DFT results

We ran r2SCAN+rVV10 on single-layer Ga2Se3 with an α-In2Se3-type structure (at -2% biaxial strain, uniform polarization reversal at fixed lattice, starting with the fourfold metal below and sixfold above, s is the path length over all atoms) (remark: not checked against measurements) and found that its energy relative to the start at s = 2.18 Å is 70.1 meV per 5-atom cell.
When aqueous [SbCl2(OH)2]⁻ (seesaw, singlet) is calculated with B3LYP-D4/C-PCM with no outer waters, the smallest bond length between Sb and Cl is 2.589 Å, the maximum Sb–Cl bond length is 2.702 Å and the length of the Sb–O(H) bond is 2.032 Å.
When the electron-induced heterolysis RuO2(OH) → RuO2⁺ + OH⁻ in the gas phase is calculated with PBE0-D3(BJ)//ωB97X-D3(BJ) (remark: not checked against measurements), the thermochemical threshold at 0 K is 11.57 eV.
When the reaction O-SiH(NMe2)2* + N2O → O-Si(NMe2)2(OH)* + N2 (oxidant's insertion; following O-H* + SiH(NMe2)3 → O-SiH(NMe2)2* + HNMe2; the grafted Si is bonded to one O of the surface) on α-cristobalite SiO2(101) terminated by 4.9 non-geminal single silanol groups per nm² (1.63 nm² supercell) is calculated with HSE06-D3(BJ)//r2SCAN+rVV10 (remark: not checked against measurements), the Ea from the adsorbed state is 2.25 eV, the ΔETS with reactants at infinite separation as reference is 1.94 eV, the reverse barrier from the adsorbed products is 6.19 eV and the maximum uphill energy along the full pathway through desorption, from any state to any later one is 2.25 eV.
When the dissociation of adsorbed Ta(CH3)2 into adsorbed Ta(CH3) and CH3 on the Al-terminated Al3Ta(110) surface is calculated with harmonic transition-state theory on RPBE//rev-vdW-DF2 (remark: the saddle has no imaginary mode on a rigid slab), the base-10 logarithm of the forward reaction rate constant in s⁻¹ at 200 °C is 3.5, the base-10 logarithm of the forward reaction rate constant in s⁻¹ at 300 °C is 5.1, the base-10 logarithm of the forward reaction rate constant in s⁻¹ at 400 °C is 6.2 and the 300 °C reverse rate constant per site at unit coverages, log10(k/s⁻¹) is 8.7.
We ran harmonic transition-state theory on RPBE//rev-vdW-DF2 on the SiCl2OH_ads → SiClOH_ads + Cl_ads step on the Ru/Si-terminated surface of CsCl-type RuSi(110) and found that its base-10 logarithm of the forward reaction rate constant in s⁻¹ at 200 °C is 6.1, its base-10 logarithm of the forward reaction rate constant in s⁻¹ at 300 °C is 7.4, its base-10 logarithm of the forward reaction rate constant in s⁻¹ at 400 °C is 8.2 and its 300 °C reverse rate constant per site at unit coverages, log10(k/s⁻¹) is 10.6.
We ran HSE06 on r2SCAN geometries on a Zn atom (bonded to 4 O; 3.43 Å from the defect) at an O vacancy holding one H (charge -1; as H on metal; the missing O was bonded to 4 Zn; nearest metals Zn at 1.3 Å, Zn at 1.7 Å, Zn at 1.7 Å, Zn at 2.8 Å and In at 3.3 Å) in amorphous ternary oxide containing indium and zinc in a mole ratio of 1 to 3 (remark: such values missed their lab check; a learned potential made the glass; it may ionize in a larger cell; metals trap two of the electrons, and in HSE06 such forms are almost never as stable as charge +1; includes a lasting rearrangement of the glass) and found that its ⁶⁷Zn NQCC (C_Q) is 26.9 MHz.
When a vacancy of C next to a vacancy of Si in 3C-SiC (F-43m) (3C polytype, charge 0, spin 1, about C3v symmetry, nucleus: Si with 4 C at 1.83 to 1.91 Å, 1.83 Å from the atom with the most spin, mean of 6 alike) is calculated with DD-PBE0 on HSE06 geometries (remark: the isotropic part lacks core polarization), the ²⁹Si isotropic hyperfine coupling constant is 9.45 MHz and the b(²⁹Si) (A∥ = a + 2b) is -0.51 MHz.
We ran RPBE//rev-vdW-DF2 on acac detachment on Al/Co-terminated CoAl(110) (Al(N(CH3)2)(acac) → Al(N(CH3)2) + acac, all species adsorbed) (acac: acetylacetonate) (remark: this method puts whole depositions too far uphill) and found that its energy change of the surface reaction, each species adsorbed on its own is 1.10 eV.
We ran LAK + Boltzmann transport with a constant mean free path on orthorhombic niobium ruthenium phosphide (NbRuP) (Pnma) (r2SCAN cell and atomic positions, with c > a > b) (remark: not checked against measurements) and found that its Δρ⊥/ρ0 (orbital, averaged over three axes, Bλ = 100 T·nm) is 2.0 %, its Δρ⊥/ρ0 (orbital, averaged over three axes, Bλ = 1000 T·nm) is 70 %, its three-axis-averaged longitudinal orbital magnetoresistance at Bλ = 100 T·nm is 0.68 % and its three-axis-averaged longitudinal orbital magnetoresistance at Bλ = 1000 T·nm is 12 %.
We ran r²SCAN on a Zn atom (neighbours O at 1.87, 1.91 and 1.99 Å; H at 1.74 Å; nearest metal Ga at 2.98 Å; 1.74 Å from the defect) at an O vacancy holding two H (charge +2; as one H on metal and a hydroxyl; the missing O was bonded to 2 In and 2 Zn; nearest metals Zn at 1.8 Å, In at 2.1 Å, In at 2.4 Å, Zn at 3.0 Å and Ga at 3.4 Å) in amorphous In-Ga-Zn oxide (In:Ga:Zn = 1:1:2) (remark: not checked against measurements; a learned potential made the glass; without the cell's charged background, about 0.2 eV higher per unit of positive charge; with the core hole its sign may differ) and found that its initial-state Zn 1s core-level binding energy shift relative to the Zn average in the defect-free film is 0.44 eV and its initial-state Zn 1s core-level binding energy shift relative to the same atom in the defect-free structure is 1.04 eV.
We ran PBEsol ΔSCF on r2SCAN+rVV10 geometries on a surface Al atom (bonded to 6 Ni and 4 Al, and to Cl of the adsorbate; level with the adsorbate-free surface's top heavy atom; one of 2 alike) beside reacted SiMe2Cl2 (split into C2H6ClSi (on Al and Ni) and Cl (on Al and Ni)) on bare NiAl(110) surface (θ = 1.08 nm⁻²) (remark: its lab check passed, but had no case like this; its calibration, in a metal, may not carry over; other products may be lower) and found that its Al 2p3/2 binding energy (referenced to the Fermi level, calibrated to one measured line) is 72.92 eV.